PH3 adsorbed on Ir(111)-(2×2)-O with 0.25 ML O in fcc hollows, molecularly adsorbed at 0.98 per nm²
functional: r2SCAN+rVV10
remark: at best metastable, as a reacted form is lower in r2SCAN+rVV10
net Bader charge on the adsorbate: 0.41 e
work function change on adsorption: -0.78 eV

one V adatom on Stone-Wales-defective free-standing graphene
functional: r2SCAN+rVV10
remark: this method missed its lab check
binding energy (at its deepest site, against the free atom, positive if bound): 2.15 eV
energy relative to the free atom (at the transition state for passing through): 0.71 eV
energy relative to bulk V (at its deepest site): 2.77 eV
energy relative to bulk V (at the transition state for passing through): 5.62 eV
energy relative to an adatom on the pristine sheet (at its deepest site): -1.06 eV
energy relative to an adatom on the pristine sheet (at the transition state for passing through): 1.79 eV

InP, I atom occupying a P lattice site (I_{P}), growth conditions chosen to minimise the dopant's formation energy, chemical potentials of -1.06 eV (I) and -0.71 eV (P) referenced to the elements
functional: r2SCAN+rVV10 with HSE06 band edges
remark: not converged with the cell's size; not checked against measurements
formation energy with Fermi level at valence band top (charge +2): -0.32 eV
formation energy with Fermi level in mid gap: 1.09 eV

Si(100)-(2×1), with one OH and one H on each dimer, and every OH on the same side of the row, recoil ejection of H from the surface, T = 0 K, cell area A = 1.18 nm², outward recoil ⊥ surface, outermost H bound to 1 surface O
functional: DFT (r2SCAN)
length of its H-O bond to the surface (before the kick): 0.96 Å
Bader charge of the kicked H (before the kick): 0.63 e
mean Bader charge of the O bonded to it (before the kick): -1.44 e

perovskite SrTiO3 with 3 Ba for Sr in 4 formula units, lowest arrangement found, (001) film at -1% biaxial strain, space group Pm, pseudocubic axes a ≤ b, single domain at 0 K and fixed strain
functional: DFT-PBEsol
remark: the same calculation in r2SCAN+rVV10 missed its lab check; functionals give different space groups; for one orientation of the dopants; the cell is polar, so this may be a frozen ferroelectric's response; omits the quantum motion that keeps real SrTiO3 non-polar
permittivity between fields of ±1 MV/cm (normal to the film): 38.7
polarization induced by 1 MV/cm (normal to the film, in the stiffer sense): 3.11 μC/cm²
energy density stored at 1 MV/cm (normal to the film, in the stiffer sense): 1.53 J/cm³

GeIn4La3 in I4/mcm, crystal structure from r2SCAN
functional: r2SCAN + Boltzmann transport with a constant relaxation time
remark: this method missed its lab check on Hall coefficients for a constant mean free path; the mean Hall coefficient's sign depends on the scattering that is assumed
ordinary weak-field Hall coefficient at 295 K (negative if electron-like) (field along a): -7.24 ×10⁻¹⁰ m³/C
ordinary weak-field Hall coefficient at 295 K (negative if electron-like) (field along c): 13.3 ×10⁻¹⁰ m³/C
ordinary weak-field Hall coefficient at 295 K (negative if electron-like) (averaged over directions): -0.386 ×10⁻¹⁰ m³/C

underdense amorphous InGaZnO4 of density 5.24 g/cm³, In atom (bonded to 4 O; to 5 O without the defect; 2.58 Å from the defect) at an O vacancy (charge +2; the missing O was bonded to 1 In, 1 Ga and 1 Zn; nearest metals In at 2.6 Å, Zn at 2.9 Å and Zn at 3.4 Å)
functional: HSE06 on r2SCAN geometries
remark: such values missed their lab check, which had only other elements; a learned potential made the glass; includes a lasting rearrangement of the glass
quadrupole coupling C_Q of ¹¹⁵In: 408 MHz

a-InGaZnO (In:Ga:Zn = 1:1:2), O atom (bonded to 1 In, 1 Ga and 2 Zn at 1.90 to 2.30 Å), pristine structure from quench run 6
functional: r2SCAN with semicore states
remark: such values missed their lab check; a learned potential made the glass
quadrupole coupling C_Q of ¹⁷O: 4.05 MHz

interstitial H in a non-crystalline In-Ga-Zn mixed oxide (In:Ga:Zn = 2:2:1 by moles of metal), EF at CBM, ½H2 as reference state, 168-atom structure no. 7
functional: HSE06 (relaxed in HSE06)
remark: a learned potential made the glass; not checked against measurements
formation energy at the most stable site (charge +1): -0.96 eV
formation energy at the most stable site (charge -1, counting only the hydride at -1): 0.70 eV

gaseous InEtCl2⁻, doublet, anion of: dichloro(ethyl)indium
functional: ωB97X-D3(BJ)
Hirshfeld charge on the In atom: 0.20 e
Hirshfeld charge on the ethyl ligand: -0.30 e
Hirshfeld charge on each Cl atom: -0.45 e
Hirshfeld spin population on the In atom: 0.68
Hirshfeld spin population on the ethyl ligand: 0.19
Hirshfeld spin population on each Cl atom: 0.07

the gas-phase dissociative ionization e⁻ + ClF → Cl + F⁺ + 2 e⁻
functional: B2GP-PLYP-D3(BJ)//ωB97X-D3(BJ)
remark: not checked against measurements
thermochemical threshold energy at 0 K: 19.80 eV

gas-phase dissociative ionization e⁻ + Ti(NMe2)(OH)2 → Ti(NMe2)(OH) + OH⁺ + 2 e⁻
functional: PBE0-D3(BJ)//ωB97X-D3(BJ)
remark: not checked against measurements
thermochemical threshold energy at 0 K: 18.10 eV

PhSH adsorbed on amorphous HfO2 with 6.7 OH per nm², molecularly adsorbed at 0.84 per nm²
functional: r2SCAN+rVV10
remark: one small patch, and a learned potential made the glass
deformation energy of the surface: 0.10 eV
deformation energy of the adsorbate: 0.01 eV
interaction energy of the deformed adsorbate and surface: -1.16 eV
nonlocal dispersion term of the adsorption energy: -0.51 eV

pair of neutral Hg and Bi atoms in vacuum, lowest-lying state found, measured from the free-atom dissociation limit
functional: scalar-relativistic MP2
remark: not checked against measurements; lacks spin-orbit coupling, which matters here
interaction energy (1.2 Å apart): 180.1 eV
interaction energy (1.3 Å apart): 117.9 eV
interaction energy (1.4 Å apart): 76.76 eV
interaction energy (1.5 Å apart): 50.10 eV
interaction energy (1.6 Å apart): 32.74 eV
interaction energy (1.8 Å apart): 13.92 eV

amorphous SiO2 surface bearing 4.1 OH groups per nm², reaction O-H* + SiMe2Cl2 → O-SiMe2Cl* + HCl (SiMe2Cl2 = dichlorodimethylsilane), surface cell area 1.45 nm²
functional: r2SCAN+rVV10
remark: one patch of a glass that a learned potential made; the reference surface relaxed to a lower form; the slab has a lower form
Bader charge of the reacting O atom at the transition state: -1.54 e
Bader charge of the reacting H atom at the transition state: 0.67 e
Bader charge of the reacting Si atom at the transition state: 2.94 e
Bader charge of the reacting Cl atom at the transition state: -0.77 e

a 4-atom Au cluster on bare β-Mo2N(001), unreacted with the surface
functional: RPBE
remark: the same calculation in r2SCAN+rVV10 missed its lab check
energy of the heaped or upright form less the flat-lying form: 1.03 eV